Simulation summary

When Mg2Zn2SiN4 (space group I-42m) is calculated with DFT (r2SCAN), the ΔHf is -0.60 eV per atom. When SrMn3HfN5 (space group Pmmn, no. 59) is calculated with DFT (r2SCAN), the ΔHf is -0.97 eV per atom.